Calculated properties

| Formula | Symmetry | Case | Method | Remark | Result |
|---|---|---|---|---|---|
| oxidative addition reaction [Ir(acac)] + H2O → [IrH(acac)(OH)] in the gas phase | - | acac: acetylacetonate | PW6B95-D3(BJ)//ωB97X-D3(BJ) | the same calculation in ωB97M-V missed its lab check on activation energies | enthalpy of activation at 298 K (singlet pathway, from separated reactants) -56.9 kJ/mol |
| Pt(MeCp)Me3 adsorbed on TiN(111), with a full layer of O in the places of the next N, and H on one O in three | - | coverage 1.08 per nm², intact | r2SCAN+rVV10 | an idealized termination | shortest nonbonded Pt···H distance between adsorbate Pt and surface H 2.73 angstrom; largest change in d(Pt–C) from the free to the adsorbed molecule -0.015 angstrom; maximum adsorption-induced C–C bond length change 0.010 angstrom |
| fluorinated α-Al2O3(0001) with 15.3 F/nm² | - | ligand transfer F* + BCl3 → Cl* + BFCl2, which hands Cl to a top Al atom (originally bonded to 3 O and 3 F), 1.37 nm² cell | RPBE//r2SCAN+rVV10 | r2SCAN+rVV10 missed its lab check on barriers; a surface atom is also pulled from its site | energy barrier from the adsorbed state 2.73 eV; transition-state energy relative to the separated reactants 2.91 eV; barrier for the reverse step, starting from the adsorbed products 1.21 eV; overall barrier height with desorption, max(Ej − Ei) for state j after state i 2.91 eV |
| vanadium–zirconium neutral-atom pair in isolation | - | lowest electronic state found, head-on collision, by centre-of-mass energy | scalar-relativistic Hartree-Fock | not checked against measurements | r_min(E = 3 eV) 1.956 angstrom; r_min(E = 10 eV) 1.573 angstrom; r_min(E = 30 eV) 1.302 angstrom; r_min(E = 100 eV) 1.032 angstrom; r_min(E = 300 eV) 0.807 angstrom; r_min(E = 1000 eV) 0.578 angstrom |
| CsCl-type ScIr | - | - | PBEsol + Boltzmann transport with electron-phonon scattering | the same calculation in r2SCAN missed its lab check; may not be converged | phonon-limited electrical resistivity at 295 K 3.16 μΩ-cm; EMFP at 295 K (ρλ product / phonon-limited resistivity) 79.6 nm |
| Hf(MeCp)2Me(OMe) adsorbed on amorphous HfO2 with 6.7 OH per nm² | - | coverage 0.42 per nm², intact | HSE06-D3//r2SCAN+rVV10 | not checked against measurements; one small patch, and a learned potential made the glass | adsorption energy, defined as E(adsorbate/surface) − E(surface) − E(free adsorbate) -1.74 eV |
| the reaction HCl* + O* → OH* + Cl* on Mo(110) | - | - | RPBE//rev-vdW-DF2 | not checked against measurements | ΔE of reaction with adsorbates at infinite separation -1.16 eV |
| Σ9(552)/(-1-12)[1-10] asymmetric tilt grain boundary of fcc rhodium | - | - | RPBE | the same calculation in r2SCAN missed its lab check | excess energy of the grain boundary per unit area 1.184 J m-2 |
| beta-Ga2O3 | C2/m | P on Ga's site, tetrahedral Ga site, charge +2, no free-carrier scattering, 1e20 defects/cm³ | r2SCAN + T-matrix and Boltzmann transport | this method missed its lab check on dopants that give free carriers; the defect's scattering is probably a little low; the longest shear waves are probably too slow | mean phonon relaxation rate due to defect scattering at 1 THz 0.41 ns⁻¹ |
| fcc Cu(110) after random deposition of 3.7 Cl atoms per nm² and a subsequent anneal | - | mean of 2 samples, 108 Å² surface cell | LAK + Boltzmann transport | the same calculation in r2SCAN missed its lab check | degree of diffuse electron scattering, 1 - p (0 when purely specular) 0.347; dρ/d(1/t) per surface in the thick-film limit, averaged over transport directions 4.57 μΩ cm nm; dρ/d(1/t) per surface in the thick-film limit, J ∥ [1-10] 4.52 μΩ cm nm; dρ/d(1/t) per surface in the thick-film limit, J ∥ [001] 4.63 μΩ cm nm |
| CH3CH2O adsorbed on Ru(0001) precovered with 1.9 (EtCp) per nm² | - | 1.59 nm² cell | rev-vdW-DF2 | - | total net Bader charge summed over the adsorbate atoms -0.53 e; change in surface work function after adsorption -0.22 eV; highest unscaled harmonic adsorbate frequency ω_max 2999 cm^-1 |
| phosphosilicate glass (P/Si molar ratio 0.125, simulated as Si32P4O74) | - | one He atom, at one cell's bottleneck, in a ring of 6 Si and 6 O atoms, centred 2.11 Å from the nearest atom of the undisturbed glass, closest contact He to O 2.29 Å, at the transition state | r2SCAN+rVV10 | the glass is a bond-switching model | helium partial charge from Bader analysis -0.02 e; maximum atomic displacement of the glass 0.22 angstrom; glass strain energy 0.07 eV |
| the reaction CH2CH2OH* → CH2CHOH* + H* on Co(0001) | - | - | RPBE//rev-vdW-DF2 | not checked against measurements | ΔE of reaction with adsorbates at infinite separation -0.17 eV |
| InGaZnO4 (R3m) containing 1.4×10²¹ cm⁻³ of Si_In defects (11.1% of In sites) | - | crystal with Ga and Zn in separate layers, periodic array of neutral dopants, at the undoped r2SCAN lattice, no spin-orbit coupling | DFT-r2SCAN | not checked against measurements | zone-folding-corrected Fermi velocity ratio vF(doped)/vF(undoped band) 0.98; unfolded-band spectral weight at kF 95 %; Si band character at EF 1.0 %; percentage contribution of the replaced atom to the undoped band at the Fermi level 3.0 % |
| amorphous Si3N4 with 4.3 NH2 and 4.3 NH per nm² | - | methoxo(methyl)bis(methylcyclopentadienyl)hafnium adsorbed on a full inhibitor layer of acetylacetone (enol) (bound by Hacac + NH2* → C5H7O2* + NH3; 3.4 per nm²), 1.16 nm² cell | r2SCAN+rVV10 | one patch of a glass that a learned potential made; the slab has a lower form | shortest hydrogen–oxygen distance, from the molecule to an inhibitor 2.40 angstrom; height of the precursor Hf atom above the topmost heavy atom of the undisturbed layer 2.8 angstrom; Bader net charge of the adsorbate 0.00 e |
| MoOCl3 adsorbed on the (110) facet of Mo5Si3 with Si as the terminating layer | - | - | r2SCAN+rVV10//rev-vdW-DF2 | the same calculation in rev-vdW-DF2 missed its lab check on binding energies; a bond is so stretched that an adsorbate may be little more than its pieces | harmonic free energy of adsorption at 10 Pa and 200 °C -2.01 eV; harmonic free energy of adsorption at 10 Pa and 300 °C -1.69 eV; harmonic free energy of adsorption at 10 Pa and 400 °C -1.38 eV |
| first intermediate in the cleavage of the Ga–Sb bond of the GaSb cluster model GaCl2(H2O)-SbH2 by HCl in aqueous solution | - | 3 further explicit waters, etchant at 1 mol/L, its parts already together, a path on which the metal first binds the new group; at this point: with the bond whole and a new group other than water on the metal | ωB97M-V/SMD//B3LYP-D4 | - | Wiberg bond index (WBI) for the Ga-Sb bond to the departing group 0.98; IAO atomic charge at the Ga centre 0.50 e; leaving-antimony IAO charge 0.20 e |
| interstitial H in amorphous InGaZnO4 of low density (5.53 g/cm³) | - | 168-atom sample no. 1 | r2SCAN + transition-state theory | a learned potential made the glass; the activation energy is too high, to judge by measurements | Arrhenius activation energy of the defect diffusivity (q = +1, 100–400 °C) 1.11 eV; log10 of the diffusion pre-exponential factor D0 in cm²/s, charge state +1, 100 to 400 °C -1.4 |
| Si dangling bond back-bonded to three O atoms near the interface of SiO2 on the polar (0001) and (000-1) faces of 4H-SiC | - | 4.6 Å into the amorphous SiO2 from interface 1, the Si face, (0001), of 4H-SiC against SiO2, total charge 0, reaction: Si• + HF → Si-F + H | DFT-HSE06 | one path at one site in one model; the released atom ends up bonded, not free; an end point may not be fully relaxed; more than one step, with one saddle converged; not checked against measurements | back-reaction barrier, Eb,rev 4.05 eV |
| SiMe3Cl adsorbed on bare Si(100), with buckled dimers (p(2×2)) | - | coverage 0.85 per nm², intact | RPBE-D3//r2SCAN+rVV10 | the same calculation in r2SCAN+rVV10 missed its lab check; at best metastable, as a reacted form is lower in r2SCAN+rVV10 | adsorption energy, defined as E(adsorbate/surface) − E(surface) − E(free adsorbate) -0.53 eV |
| Ir2 La1 | #227 | r2SCAN structure | r2SCAN+SOC + Boltzmann transport with a constant mean free path | the same calculation in r2SCAN missed its lab check | initial slope dρ_H/dB of the ordinary Hall resistivity at 295 K (negative if electron-like) -3.12 ×10⁻¹⁰ m³/C |
| gas-phase reaction In(thd)3 → In(thd)2 + thd | - | thd: 2,2,6,6-tetramethyl-3,5-heptanedionato | a collision-limit estimate on ωB97M(2)//PBE0-D3(BJ) | not checked against measurements | log10 of an upper bound on the high-pressure rate constant in s⁻¹ at 200 °C -20.9; log10 of an upper bound on the high-pressure rate constant in s⁻¹ at 300 °C -13.1; log10 of an upper bound on the high-pressure rate constant in s⁻¹ at 400 °C -7.7 |
| polar orthorhombic (Pca21) HfO2 with Al on 12.5% of the cation sites, Ge on 6.25% of the cation sites and compensating vacancies on 3.12% of the O sites | - | stress-free, one quasi-random Hf26Al4Ge2O62 cell, lowest unconstrained path found for polarization reversal in 32 formula units | HSE06 on r2SCAN+rVV10 geometries | the polar phase is strongly distorted | computed bandgap (at the transition state) 5.32 eV |
| a-InGaZnO (In:Ga:Zn = 1:3:2) | - | Zn atom (neighbours O at 1.91, 1.97, 2.00 and 2.31 Å; nearest metal Ga at 2.82 Å; 2.06 Å from the defect) at an O vacancy (charge +1; the missing O was bonded to 2 Ga and 1 Zn; nearest metals Ga at 1.8 Å, Ga at 1.8 Å, Zn at 2.1 Å, Ga at 2.9 Å and Zn at 3.5 Å) | HSE06 on r2SCAN geometries | not checked against measurements; a learned potential made the glass; the isotropic part lacks core polarization; this form is never the stable one in HSE06 | isotropic part of the ⁶⁷Zn hyperfine interaction -6.2 MHz; ⁶⁷Zn hyperfine principal value (smallest in magnitude) 1.4 MHz; intermediate-magnitude principal value of the ⁶⁷Zn hyperfine tensor -9.7 MHz; principal ⁶⁷Zn HFCC (largest in magnitude) -10.3 MHz |
| interstitial hydrogen close to the interface of a-HfO2 on 1L MoS2 | - | 0.3 Å into the monolayer MoS2 from interface 1, bonded to 1 O at charge +1, bonded to 1 Hf at charge -1 | r2SCAN+rVV10 | one site in one model; a metastable level in HSE06; its depth differs with its charge; the same calculation in HSE06 missed its lab check | Fermi level at the 0/-1 charge-state crossover, relative to the monolayer MoS2 VBM 0.94 eV |
| second intermediate in the aqueous cleavage of the Si-As bond of Si(OH)3-AsH2 (a cluster model of arsenic-doped silicon) by water | - | 3 further explicit waters, in pure water, associative path; at this point: with the bond broken and a new group on the center | B3LYP-D4/C-PCM | - | length of the Si–As bond to the leaving group 4.014 angstrom |
| monoclinic ZrO2 | P21/c | vacancy of O next to a vacancy of Zr, charge -1, spin 1/2, on the O site with 3 Zr at a mean 2.09 Å, about C1 symmetry, nucleus: O with 3 Zr at 2.06 to 2.17 Å, 2.6 Å from the atom with the most spin | DD-PBE0 on HSE06 geometries | this charge is never the stable one | ¹⁷O A_iso -11.1 MHz; electron–nuclear dipolar coupling constant T for ¹⁷O (A∥ = A_iso + 2T) -8.13 MHz; ¹⁷O quadrupole coupling constant 0.97 MHz; Voronoi spin population of the atom 0.045 electrons |
| Al0.67Sc0.33N in the NaCl (B1) structure containing 2.08% magnesium and 2.08% hafnium on the metal sites | - | stress-free, one quasi-random Al30Sc16HfMgN48 cell | HSE06 on r2SCAN+rVV10 geometries | this method missed its lab check | computed bandgap (counting any defect levels) 2.44 eV |
| amorphous SiO2 surface bearing 4.1 OH groups per nm² | - | (1,3-cyclohexadiene)(p-cymene)ruthenium adsorbed on a full inhibitor layer of acetic acid (bound by AcOH + OH* → C2H3O2* + H2O; 3.4 per nm²), less one molecule per cell,, 1.45 nm² cell, gas at 10 Pa | transition-state theory on r2SCAN+rVV10 | not checked against measurements; one patch of a glass that a learned potential made; the slab has a lower form; with estimated vibrations | log10 of the equilibrium fractional coverage by the intact molecule at 250 °C, ignoring reactions -7.0 |
| clean AlAs(110) | - | band of the skeletal bend at C bonded to As and three C (mixed with the rock of CH3 bonded to C; the 3rd highest in wavenumber of 3 such; 2 modes per cell) at the reacting site after the step AsH2C(CH3)3(g) → AsHC(CH3)3* + H* (at two bonded surface atoms (bare Al and bare As)), 1.4 nm² cell | DFT-PBEsol | not checked against measurements; the product may have lower forms | integrated IR absorption intensity per cell, polarised along the surface normal 0.3 km/mol |
| gas-phase ligand-exchange reaction Al(CH3)2Cl + SiH2Cl2 → Al(CH3)Cl2 + SiH2ClCH3 | - | - | CCSD(T)//ωB97X-D3(BJ) | not checked against measurements | heat of reaction ΔH at 298 K -71.3 kJ/mol |
| peroxide O-O bond arising from self-trapping of holes (net charge +2) in amorphous In-Ga-Zn-O with [In]:[Ga]:[Zn] = 3:1:1 | - | charge +2, as a peroxide ion, with O bonded to Ga at 2.19 Å, In at 2.20 Å, Ga at 2.24 Å, and O bonded to Zn at 2.01 Å, Ga at 2.07 Å, In at 2.29 Å | DFT-r2SCAN | a learned potential made the glass; the holes would rather be in the valence band | d_O–O 1.502 angstrom; highest harmonic frequency from a partial Hessian of the defect atoms only 849 cm^-1; average partial charge of that oxygen from Bader analysis -0.72 e |